{"formula": "Sc2ZnAl3", "sg": "Fmmm", "case": "(111) surface", "xc": "r2SCAN", "work function [eV]": 3.95}
{"formula": "(11-20)-oriented hexagonal ScNi3H surface", "sg": "P63/mmc", "case": "no spin", "xc": "r2SCAN", "work function [eV]": 3.64}
{"formula": "(331)-oriented cubic NpN2 surface", "sg": "Fm-3m", "xc": "r2SCAN", "work function [eV]": 4.50}
{"formula": "Co2Be", "sg": "I4/mmm", "case": "(107) surface", "xc": "r2SCAN", "work function [eV]": 4.79}
{"formula": "(110)-oriented tetragonal FeCo4Ga3 surface", "sg": "P4/mmm", "xc": "r2SCAN", "work function [eV]": 4.82}
{"formula": "(211)-oriented cubic Fe2VSi surface", "sg": "Fm-3m", "xc": "r2SCAN", "work function [eV]": 4.12}
{"formula": "(112)-oriented tetragonal Fe4Co4C surface", "sg": "I4/mmm", "xc": "r2SCAN", "work function [eV]": 4.44}
{"formula": "(0001)-oriented hexagonal Ca5P3 surface", "sg": "P63/mcm", "xc": "r²SCAN+rVV10", "work function [eV]": 1.69}
{"formula": "(010)-oriented ε1-tricopper germanide surface", "xc": "r2SCAN", "work function [eV]": 4.83, "expt.": "Cu3Ge (ε1, orthorhombic, Pmmn): work function = 4.47 eV (film, epitaxial on c-plane sapphire, average, calibrated against HOPG, KPFM)"}
{"formula": "AgNiO3", "sg": "R-3", "case": "(01-15) surface", "xc": "r2SCAN", "work function [eV]": 6.23}
{"formula": "(311)-oriented orthorhombic Mn2Cu surface", "sg": "Fddd", "xc": "r2SCAN", "work function [eV]": 4.24}
{"formula": "(103)-oriented tetragonal Mn2Pd2Al surface", "sg": "I4/mmm", "xc": "r2SCAN", "work function [eV]": 4.00}
{"formula": "(015)-oriented orthorhombic CrTh2N3 surface", "sg": "Immm", "xc": "PBEsol", "work function [eV]": 2.68}
{"formula": "(30-31)-oriented hexagonal HfTi2 surface", "sg": "P6/mmm", "xc": "r2SCAN", "work function [eV]": 3.27}
{"formula": "(113)-oriented tetragonal ZrRh4Ir surface", "sg": "P4/mmm", "xc": "r2SCAN", "work function [eV]": 4.74}
{"formula": "(114)-oriented tetragonal NiPd2Zn surface", "sg": "I4/mmm", "xc": "r2SCAN", "work function [eV]": 4.53}
{"formula": "(110)-oriented tetragonal Ta3W surface", "sg": "P4/nmm", "xc": "r2SCAN", "work function [eV]": 4.84}
{"formula": "(103)-oriented tetragonal ScMnCoSi2 surface", "sg": "P4/nmm", "xc": "r2SCAN", "work function [eV]": 4.14}
{"formula": "ReCoB", "sg": "Pnma", "case": "(011) surface, no spin", "xc": "r2SCAN", "work function [eV]": 5.20}
{"formula": "(101)-oriented monoclinic Ni3Te4 surface", "sg": "C2/m", "case": "no spin", "xc": "r²SCAN+rVV10", "work function [eV]": 4.71}
{"formula": "(061)-oriented orthorhombic YCoSi2 surface", "sg": "Cmcm", "case": "no spin", "xc": "r2SCAN", "work function [eV]": 3.96}
{"formula": "(103)-oriented tetragonal CdZnB2As4 surface", "sg": "I-42m", "xc": "r²SCAN+rVV10", "work function [eV]": 4.67}
{"formula": "(22-43)-oriented rhombohedral Fe8Si surface", "sg": "R-3", "xc": "r2SCAN", "work function [eV]": 3.74}
{"formula": "(102)-oriented tetragonal NiPd6Sb surface", "sg": "P4/nmm", "xc": "r2SCAN", "work function [eV]": 4.58}